Simulation summary

MgCuP in No. 186 by MS1 → mean electron mass 0.34 electron masses